Calculated properties

According to DFT (LDA), Al₂InN₃ [P-3m1] ((0001) in-plane biaxial strain of -1%) has a hole mass (harmonic mean over directions) of 0.740 m_e. According to DFT-PBEsol, ordered GeZr₀.₅Ti₀.₅O₃ [Fm-3m] (remark: doubtful) has a hole mass (harmonic mean over directions) of 1.556 m_e. At the GLLB-SC level, SrPbAsI [Pmm2] shows a hole mass (harmonic mean over directions) of 0.827 m_e. At the DFT-PBE level, Al3P2As [Imm2] shows a hole mass (harmonic mean over directions) of 0.315 m_e. According to DFT-r2SCAN, ordered Sn₀.₅Ge₀.₂₅Si₀.₂₅O₂ [Cmmm] has a hole mass (harmonic mean over directions) of 1.407 m_e. At the vdW-DF-cx level, an ultrathin sheet of ordered MoS₁.₅Se₀.₅ shows a hole mass (harmonic mean over directions) of 0.610 m_e. At the PBE+D4 level, ordered In₀.₂Ga₀.₂Al₀.₆P [Imm2] ((010) in-plane biaxial strain of -2.4%) shows a hole mass (harmonic mean over directions) of 0.310 m_e, an energy relative to the unstrained cell of 12.60 meV/atom and a mean in-plane stress, positive in tension of -4.093 GPa. According to DFT (LDA), GeSc₂TiO₆ [R3] (remark: doubtful) has a hole mass (harmonic mean over directions) of 5.686 m_e. At the DFT (LDA) level, ordered Hf₀.₂₅Ti₀.₇₅O₂ [C222] (uniaxial strain ε = +0.75% along [100]) (remark: doubtful) shows a hole mass (harmonic mean over directions) of 2.215 m_e. According to DFT (LDA), Cd₆HgTe₇ [R3m] has a hole mass (harmonic mean over directions) of 0.113 m_e. According to DFT-r2SCAN, hexagonal La₂O₃ ((0001) in-plane biaxial strain of -1.5%) (remark: doubtful) has a hole mass (harmonic mean over directions) of 1.355 m_e. According to DFT-PBEsol, SiZrO₄ [R-3m] has a hole mass (harmonic mean over directions) of 0.923 m_e. According to DFT (LDA), AlNbC₂ [P6₃mc] (remark: doubtful: the gap is so narrow that the bands may be inverted) has a hole mass (harmonic mean over directions) of 0.539 m_e. At the DFT (LDA) level, hexagonal WO₃ [P6/mmm] (at 3 GPa) shows a hole mass (harmonic mean over directions) of 1.839 m_e. At the DFT-PBEsol level, monoclinic Li₂TiO₃ ((100) in-plane biaxial strain of +1%) shows a hole mass (harmonic mean over directions) of 1.194 m_e. At the DFT-PBEsol level, HfSi2N4 [P21/m] (remark: doubtful) shows a hole mass (harmonic mean over directions) of 1.516 m_e. According to DFT-PBEsol, PbCd₅S₂Se₄ [Cm] (uniaxial strain ε = -1.5% along [010]) (remark: doubtful) has a hole mass (harmonic mean over directions) of 0.872 m_e. According to DFT-PBE, nitratine (NaNO3) [R-3c] (remark: doubtful) has a hole mass (harmonic mean over directions) of 7.101 m_e. At the DFT-r2SCAN level, ordered AlP₀.₂₅As₀.₇₅ [R3m] shows a hole mass (harmonic mean over directions) of 0.305 m_e. At the GLLB-SC level, Ga₂AlN₃ [P3m1] (at 3 GPa) shows a hole mass (harmonic mean over directions) of 0.655 m_e. At the DFT-PBEsol level, CdMnSeTe [R3m] (+1% uniaxial strain along [0001]) (remark: not the ground state) shows a hole mass (harmonic mean over directions) of 0.114 m_e, a largest spin moment on one atom of 4.243 μB, an energy relative to the unstrained cell of 0.413 meV/atom and a uniaxial stress, positive in tension of 0.499 GPa. At the DFT-PBEsol level, ordered Mg₀.₅Hg₀.₅Te [P3m1] (remark: doubtful: the gap is so narrow that the bands may be inverted) shows a hole mass (harmonic mean over directions) of 0.113 m_e. According to r2SCAN+rVV10, ordered Sc₀.₆₂₅Al₀.₃₇₅N [P-6m2] has a hole mass (harmonic mean over directions) of 0.404 m_e. At the DFT-PBEsol level, CsPbI₃ [I4/mcm] (uniaxial strain ε = +1.2% along [100]) shows a hole mass (harmonic mean over directions) of 0.184 m_e, an energy relative to the unstrained cell of 0.196 meV/atom and a uniaxial stress, positive in tension of 0.116 GPa.